Simulation summary

Crystal, Space group, Case, Theory, Shortest C–C distance [angstrom]
monoclinic Al6C2N13Sc9, Cm, dopants far apart, GGA-PBEsol, 4.356